DFT results

Li2TaNbO6 in R-3, +1% uniaxial strain parallel to [1-100]
functional: PW91
computed bandgap: 2.7 eV

Bi2In2SeTe5, sheet
functional: HSE03
computed bandgap: 1.0 eV

In2CS in P3m1, +2% equibiaxial strain in (0001)
functional: GGA-PBE
computed bandgap: 0.0 eV

gamma-TeO2 in P2_12_12_1, +1% equibiaxial strain in (100)
functional: GGA-PBE
computed bandgap: 2.9 eV
experiment: unstrained TeO2 (amorphous): optical gap 3.37 eV